First-principles data

- Zn4SeS3 (space group P-43m), interstitial Ru, an ordered alloy: HSE06 d_NN(Ru–S) at q = +2 2.57 angstrom, d_NN(Ru–S) at q = +1 2.57 angstrom, d_NN(Ru–Zn) at q = 0 2.54 angstrom